Simulation summary

WTiO4 (100) surface [P21212], 9.3 Å thick film | DFT (LDA) | ionization energy 5.68 eV
Li2BaSrSb2 (11-20) surface [P-3m1], 7.2 Å thick film | DFT (LDA) | ionization energy 3.74 eV
Cs2CdAsH (100) surface [P21/m], 14.5 Å thick film | optB88-vdW | ionization energy 1.81 eV
KAsF6 [C2/m], (010) surface, 11.5 Å film | WC | ionization energy 9.46 eV
NaO2 [Pa-3], (001) surface, 10.9 Å film | r2SCAN+D4 | ionization energy 4.26 eV
KIrS2 (11-20) surface [P-3m1], 7.3 Å thick film | DFT-HSE06 | ionization energy 3.98 eV
cesium uranate (Cs2UO4) [I4/mmm], (100) slab, 8.7 Å thick film | DFT-HSE06 | ionization energy 4.35 eV
PbSnPo2 (11-20) surface [R-3m], 9.2 Å thick film | MS0 | ionization energy 4.41 eV